Co2NiSi3 (C2/m) by DFT (LDA) (remark: doubtful: it includes the strain energy of another functional's geometry) → ΔHf -0.41 eV/atom
CsNa2SbSe2S2 (Fmm2) by HSE06+BSE → binding energy of the lowest zero-momentum exciton 1.039 eV, lowest optically allowed excitonic transition energy 2.368 eV
TiZr5 (C2/m) by DFT (r2SCAN) → wavenumber of the lowest-lying optical phonon at the Brillouin zone centre (negative if imaginary) -74.00 cm^-1
Li2HfIn3 (P4/mmm) by hybrid DFT (HSE06) → atomic volume 19.5 Å^3/atom
BaTl2Te4 (Cccm) by TM → N(E) within ~0.4 eV of EF 0.109 states/eV per atom
Mg2Cd3S3Te2 (R3m), +1.6% uniaxial strain along [11-20] by DFT-PBEsol → atomic volume 27.7 Å^3/atom
Cs2Cd2BrCl5 (Cm) by DFT-PBEsol → wavenumber of the lowest-lying optical phonon at the Brillouin zone centre (negative if imaginary) 36.52 cm^-1, orientationally averaged electronic relative permittivity εr,∞ 3.452, directionally averaged long-wavelength refractive index 1.858
Nb2CrMn (Fm-3m) by HSEsol → calculated E_gap 0.00 eV
Pd3PtAg4 (C222) by DFT (r2SCAN) → N(E) within ~0.4 eV of EF 0.551 states/eV per atom, highest Gamma-point phonon wavenumber of the calculated cell 197.3 cm^-1, mixing enthalpy with respect to I41/amd PdAg and I41/amd PtAg -4.493 meV per atom
NBrCl (P-1) by r²SCAN+D3(BJ) → calculated E_gap 2.08 eV
Ba2Rh (P-3m1) by hybrid DFT (HSE06) → atomic volume 44.5 Å^3/atom
half-Heusler LiCdSb by r²SCAN+D3(BJ) → atomic volume 24.3 Å^3/atom
ordered HgS0.8Se0.2 (I4/mmm) by DFT (r2SCAN) → atomic volume 21.6 Å^3/atom
Zn6S2TeSe3 (P1), uniaxial [001] strain of -1.5% by DFT (r2SCAN) → total (electronic + ionic) dielectric constant 9.5
In4SbPBi2 (I-4), +3% (001) biaxial strain, out-of-plane dimension fixed by DFT (r2SCAN) → mean NN distance 2.758 Å, shortest Sb nearest-neighbour distance 2.886 Å, distance from Sb to its farthest first-shell neighbor 2.886 Å
V4SnB2Se (P-6m2) by DFT (r2SCAN) → phonon-limited in-plane resistivity ρab at 300 K 27.07 μΩ-cm, ρph(300 K) along c 60.94 μΩ-cm, λep 0.312, average distance an electron travels between collisions at 300 K 5.400 nm
Ga5AlP6 (P3m1) by r²SCAN+rVV10 → ΔHf -0.55 eV/atom
MgZnAl4O8 (R3m) by hybrid DFT (HSE06) → calculated lowest direct bandgap 5.842 eV
Cu2GeCl6 (R-3), on the lattice of Cu2SnCl6 by HSE06+D3 → calculated lowest direct bandgap 2.064 eV
MgHg2Zn3Te6 (P3m1) by r²SCANh → calculated lowest direct bandgap 1.256 eV
SrIr2As2 (I4/mmm) by DFT (r2SCAN) → atomic volume 20.2 Å^3/atom
LiIn3 (I4/mmm) by AM05 → N(E) within ~0.2 eV of EF 0.362 states/eV per atom, mean Fermi velocity ⟨vF⟩ 11.55 10⁵ m/s
Zn2As2O7 (C2/m), at 15 GPa by mBEEF → calculated lowest direct bandgap 3.641 eV
MoGaO4 (Cmmm) by DFT-PBEsol → N(E) within ~0.2 eV of EF 0.243 states/eV per atom, VRH shear modulus G 112.0 GPa, VRH-averaged elastic modulus E 288.7 GPa, polycrystalline Poisson's ratio ν (Hill average) 0.289, polycrystalline longitudinal elastic wave velocity vl 7.870 km s⁻¹, aggregate shear-wave velocity VS 4.284 km s⁻¹